First-principles data

DFT (LDA) gives the (100) surface plane of Ti6RhCu (I4/mmm, no. 139) (8.5 Å thick) a near-Fermi-level density of states (DOS, window half-width ≈ 0.2 eV) of 1.398 states/eV per atom.
DFT-r2SCAN gives substitutional rhodium on the niobium site in L12 NbRu3 (substituted fraction x = 1/8) a near-Fermi-level density of states (DOS, window half-width ≈ 0.4 eV) of 1.026 states/eV per atom.
PET-OMat-S (machine-learned potential) gives the (101) surface plane of Nb8Ru (I4/mmm, no. 139) (12.3 Å thick) a surface energy σ of 2.38 J/m^2.
DFT-PBEsol predicts that the (10-10) surface plane of KFeMo2O8 (P-3m1, no. 164) (9.8 Å thick) has a surface energy σ of 1.60 J/m^2.